r²SCAN+rVV10 gives a free-standing (010) slab of polar orthorhombic (Pca21) HfO2 with 7 cation layers (polar axis c, bare) (remark: not checked against measurements; the k-mesh can miss a band edge) an electron affinity (from the bulk band edge, face with the higher vacuum level) of 2.80 eV and an electron affinity (from the bulk band edge, face with the lower vacuum level) of 2.59 eV. one-shot HSE06 on r²SCAN+rVV10 orbitals and geometries predicts that a free-standing (101) film of 4 cation layers cut from polar orthorhombic (Pca21) ZrO2 (polar axis c, with 1 × (F⁻ added on the positive face and O replaced by F on the negative face) per 37 Å² cell) (remark: not checked against measurements; the k-mesh can miss a band edge) has an electron affinity (from the bulk band edge, polarization's positive face) of 2.30 eV and an electron affinity (from the bulk band edge, polarization's negative face) of 2.99 eV.